According to ωB97M-V//r²SCAN+rVV10, the reaction Ru(dmbd)(CO)3 → Ru(dmbd)(CO)2* + CO (Ru(dmbd)(CO)3 = tricarbonyl(2,3-dimethylbutadiene)ruthenium) on amorphous HfO2 surface bearing 6.7 OH groups per nm² (1.19 nm² of surface per supercell) (remark: not checked against measurements; one patch of a glass that a learned potential made) has a reaction energy from the separated reactants to the separated products, with the surface annealed of 0.00 eV.